Calculated properties

BEEF-vdW predicts that CrMn₃Ni₂ (#38) (remark: doubtful: it includes the strain energy of another functional's geometry) has an energy of mixing from CrNi5 and CrMn5 in the Amm2 structure of 8.548 meV/atom.